{"formula": "reaction AlCpCl2* → AlCl2* + (Cp)* on Al-terminated Al3Ti(110)", "xc": "harmonic transition-state theory on optB88-vdW//rev-vdW-DF2", "remark": "the same calculation in rev-vdW-DF2 missed its lab check on barriers; the saddle has no imaginary mode on a rigid slab", "lg(k_fwd/s⁻¹) at 200 °C": 7.6, "lg(k_fwd/s⁻¹) at 300 °C": 8.6, "lg(k_fwd/s⁻¹) at 400 °C": 9.2, "log10 of the reverse rate constant in s⁻¹ at 300 °C, per site at unit coverages": 9.5, "common logarithm of the reaction probability per molecule striking the surface from the gas at 300 °C": 0.0}